Within harmonic transition-state theory on RPBE//rev-vdW-DF2, the elementary step CH$_{3}$* + O* → CH$_{2}$* + OH* on Ru(10$\bar{1}$5) is found to have a log10(k$_{f}$/s⁻¹) at 200 °C, per site at unit coverages of -4.3, a log10(k$_{f}$/s⁻¹) at 300 °C, per site at unit coverages of -1.4, a log10(k$_{f}$/s⁻¹) at 400 °C, per site at unit coverages of 0.7 and a lg(k$_{rev}$/s⁻¹) at 300 °C, site-normalised, unit coverages of 2.0.
a 4-layer stack of InSe in AbbA CaaC BccB CbbC stacking (sites lettered from the bottom, anions in capitals) was studied in DFT-LDA (remark: not checked against measurements), where its van der Waals gap between the facing atomic planes of layers 1 and 2 from the bottom equals 2.866 angstrom, its van der Waals gap between the facing atomic planes of layers 2 and 3 from the bottom equals 2.870 angstrom and its van der Waals gap between the facing atomic planes of layers 3 and 4 from the bottom equals 2.951 angstrom.
an isolated neutral Li–As atom pair (lowest state found, referenced to the free atoms) was studied in scalar-relativistic MP2 (remark: not checked against measurements), where its interatomic potential at 0.35 Å equals 573.6 eV, its interatomic potential at 0.4 Å equals 419.3 eV, its interatomic potential at 0.45 Å equals 314.0 eV, its interatomic potential at 0.5 Å equals 237.3 eV, its interatomic potential at 0.6 Å equals 136.9 eV and its interatomic potential at 0.7 Å equals 80.98 eV.
Within a collision-limit estimate on PBE0-D3(BJ), the gas-phase reaction GaCl2(OH) → GaCl2 + OH (remark: not checked against measurements) is found to have a log10 k$_{∞}$ (s⁻¹), upper bound, 200 °C of -26.1, a log10 k$_{∞}$ (s⁻¹), upper bound, 300 °C of -18.5 and a log10 k$_{∞}$ (s⁻¹), upper bound, 400 °C of -13.1.
The reaction Si-C + HF → Si-F + H-C of one molecule with one Si-C bond in hydrogen-free silicon oxycarbide glass with 9 atomic percent carbon (simulated as Si$_{42}$C$_{10}$O$_{64}$) (mean of representative bonds, n = 3) was studied in r²SCAN on r²SCAN+rVV10 geometries (remark: barely checked against measurements; the glass is a bond-switching model; probably about 0.2 eV too low, to judge by coupled cluster on molecules), where its transition-state energy relative to the gas-phase molecule and pristine glass equals 2.12 eV and its barrier height from the molecule's lowest-energy configuration adjacent to the bond equals 2.20 eV.
Within HSE06 hybrid DFT, substitutional vanadium at the W site with an adjacent H adatom in free-standing monolayer 2H-WS$_{2}$ (remark: the same atoms are lower as another defect; a hybrid suits the metal reservoir poorly; a lower bound, as the guest's own compounds aren't counted; not checked against measurements) is found to have an E$_{form}$ (neutral, W-rich, V ref. bcc V, H ref. H$_{2}$ gas) of 0.20 eV and an E$_{form}$ (neutral, S-rich, V ref. bcc V, H ref. H$_{2}$ gas) of -2.55 eV.
An O atom (bonded to 1 In, 1 Ga and 1 Zn; 3.72 Å from the defect) at an O vacancy (charge 0; the missing O was bonded to 1 In, 1 Ga and 2 Zn; nearest metals Ga at 1.5 Å, Zn at 1.8 Å, In at 2.3 Å, Zn at 2.6 Å and Ga at 3.4 Å) in InGaZnO$_{4}$ quenched into the amorphous state at 270 K ps⁻¹ was studied in r2SCAN meta-GGA (remark: such values missed their lab check; a learned potential made the glass; the structure isn't a minimum in HSE06; includes a lasting rearrangement of the glass), where its ¹⁷O NMR quadrupolar coupling parameter C_Q equals 4.83 MHz and its EFG tensor asymmetry equals 0.47.
The reaction Hf(OCH3)3* + F* + CH3OH(g) → Hf(OCH3)4* + HF(g) at a top Hf atom (originally bonded to 5 F and 1 O) on non-crystalline HfO$_{2}$ with 6.7 F atoms per square nanometre (surface area of 1.19 nm² per cell) was studied in ωB97M-V//r²SCAN+rVV10 (remark: not checked against measurements; one patch of a glass that a learned potential made; the surface is metastable, as it has a lower form), where its ΔE$_{rxn}$ for the ligand-uptake step equals 0.25 eV.
Within r2SCAN meta-GGA, Co diffusion via vacancies in tantalum diboride (TaB$_{2}$) (space group P6/mmm) (substituting for Ta, as a complex with a vacant Ta site) is found to have a Q$_{Bader}$(Co), lowest-energy state of 0.24 e, a magnetic moment of the cobalt atom in the minimum-energy configuration of 0.0 μ_B, a relaxation volume in the lowest-energy state of -5.1 Å^3 and a shortest Co-B distance in the lowest-energy state of 2.02 angstrom.
The reaction PH3(g) + H* → PH2* + H2(g) (exchange with a surface group; the two bonds swap partners) at a surface Si atom on hydrogen-terminated Si(001)-2×1 surface with one germanium atom just beneath the reaction site (A = 2.36 nm² per surface cell) was studied in ωB97M-V//r²SCAN+rVV10 (remark: not checked against measurements), where its transition-state energy relative to the adsorbed state equals 2.57 eV, its E$_{TS}$ relative to separated reactants equals 2.29 eV, its E$_{b}$,rev referenced to the adsorbed products equals 2.54 eV and its overall reaction barrier, maximum energy rise from any state to a subsequent state, including product desorption equals 2.57 eV.
Within G₀W₀@r²SCAN + r²SCAN relaxation energies, Ge on Nb's site in B-Nb2O5 (space group C2/c) (remark: the host's gap is unsure; the carriers probably lie mostly on the host's atoms; not converged with the cell's size; not checked against measurements) is found to have a transition level ε(0/-) measured from the VBM of 0.74 eV.
HCO(ads) on RhAl(110) with Al/Rh termination was studied in r²SCAN+rVV10//rev-vdW-DF2 (remark: the same calculation in rev-vdW-DF2 missed its lab check), where its ΔE$_{f}$ (vs. CH$_{4}$(g), H$_{2}$O(g), H$_{2}$(g)) equals 1.52 eV.
the (112) slab of tetragonal WSi$_{2}$ with one N atom substituted at the W site 5.1 Å below its Si-terminated surface (N displaced from the lattice site after relaxation) was studied in RPBE on rescaled rev-vdW-DF2 geometries (remark: the same calculation in rev-vdW-DF2 missed its lab check on pure metals), where its reaction energy of N-for-W substitution by NH$_{3}$ gas, with 3/2 H$_{2}$(g) and solid W as by-products equals 4.83 eV.
Within DFT (PBEsol), rutile TiO$_{2}$ with 2 Sc_Ti and 1 V_O per 8-f.u. cell (lowest-energy config. found, fully strained (101) epi film on SnO$_{2}$, SG P1, ideal rutile a, b, c axes) (remark: not checked against measurements) is found to have an a of 4.756 angstrom, a length of lattice vector b of 4.772 angstrom, a lattice parameter c of 3.021 angstrom, a V per formula unit of 34.16 Å^3 and a greatest deviation of any interaxial angle from 90° of 4.0 °.
Within DFT (PBEsol), a Ge-for-P substitution in indium monophosphide (InP) (q = -1) is found to have a d_Ge–In (4 nearest In) of 2.56 angstrom and a spring constant along the Ge–In axis for each of the 4 nearest In atoms of 7.1 eV/Å².
the first transition state in the aqueous cleavage of the Si-N bond of Si(OH)3-N(SiH3)2 (a cluster model of silicon nitride) by water (3 further explicit waters, in pure water, associative path; at this point: Si-O forms and 2 H transfers) was studied in B3LYP-D4/C-PCM, where its length of the Si–N bond to the leaving group equals 1.766 angstrom, its imaginary frequency magnitude equals 639 1/cm, its Si···O distance for the bond being formed equals 1.820 angstrom and its attack angle relative to the bond to the leaving group equals 91 °.